{"compound": "tetragonal BaPa4O10", "space_group": "I4/mmm, No. 139", "method": "r²SCAN", "Ba-site Vzz [×10²¹ V/m²]": -22.9, "quadrupole asymmetry parameter for barium": 0.00, "Ba quadrupolar coupling constant CQ (absolute value) [MHz]": 131, "highest pure quadrupole resonance frequency of barium [MHz]": 65.3}
{"compound": "orthorhombic Mg3PN", "space_group": "Pnma, No. 62", "method": "r²SCAN", "theoretical minimum direct energy gap [eV]": 2.05}
{"compound": "monoclinic Sr2FeUO6", "space_group": "P2_1/c, No. 14", "method": "r2SCAN+U", "elastic tensor component C44 [GPa]": 56.2, "elastic tensor component C55 [GPa]": 47.0, "elastic tensor component C66 [GPa]": 40.3, "elastic tensor component C15 [GPa]": 13.5, "elastic tensor component C25 [GPa]": 2.2, "elastic tensor component C35 [GPa]": 6.0}
{"compound": "monoclinic Ca2NiMnCm2O8", "space_group": "Cm, No. 8", "method": "r2SCAN+U", "E_form [eV/atom]": -2.8}